Formula, Space group, Functional, Result
TlBiFeO3Cl, P4/nmm, r2SCAN+U+rVV10, V/N 16.9 Å^3/atom
orthorhombic LaSeCl, "Pnma, No. 62", r2SCAN+D3, V/N 25.1 Å^3/atom
tetragonal InCsTe2, "I4/mcm, No. 140", HSE06, calculated direct band gap 2.49 eV; density 5.10 g/cc
trigonal Ga3CuPt, "P3m1, No. 156", r2SCAN+rVV10, formation energy -0.35 eV atom⁻¹
EuCO3, R3m, PBEsol with Hubbard-I f levels, calculated band gap in the Hubbard-I approximation (zero or set by a 4f level) 2.7 eV
rhombohedral Be6O3N2, "R3m, No. 160", PBE, formation energy -1.93 eV atom⁻¹
tetragonal Co4LiCsAs4, "P4/mmm, No. 123", r2SCAN, formation energy -0.32 eV atom⁻¹
monoclinic AlKS2, "C2/c, No. 15", PBE, density 1.92 g/cc; atomisation energy per atom 3.91 eV atom⁻¹